First-principles data

formula	symmetry	system	functional	remark	energy of formation [eV]
CrIn₂Se₄	Imma	neutral Cr antisite on the In site (6-fold site), 28-atom simulation cell, with respect to the elemental phases	PET-OMat-S (machine-learned potential)	-	-0.05
Ru3NiAl6	Amm2	neutral Ru vacancy (next to 9 Al, 4 Ni and 1 Ru), 30-atom cell, from the pure elements	r2SCAN	-	1.69
LaCoN3	C2/m	neutral F interstitial, 30-atom cell, from the pure elements	PBEsol	-	-3.98
Sc₄SnC₂Se	P6̄m2	neutral Se antisite on the Sn site, 32-atom simulation cell, with respect to the elemental phases	HSE06	doubtful: it includes the strain energy of another functional's geometry	-0.71
Hf₅Ti₂C₇	P1̄	neutral interstitial C, 42-atom simulation cell, with respect to the elemental phases	HSE06	doubtful: it includes the strain energy of another functional's geometry	2.43
CrGe₂F₆	P1̄	neutral vacant F site (site 2 of 3), 36-atom simulation cell, with respect to the elemental phases	LDA	doubtful: it includes the strain energy of another functional's geometry	4.73
Sn₂O₃	C2/m	neutral vacant Sn site (3-fold site), 30-atom cell, O-rich growth conditions	HSE06+D3(BJ)	doubtful: it includes the strain energy of another functional's geometry	0.88
Hf₅Al₂N₃	R3̄m	neutral vacant N site (site 1 of 2), 40-atom simulation cell, with respect to the elemental phases	r2SCAN+SOC	doubtful: it includes the strain energy of another functional's geometry	4.71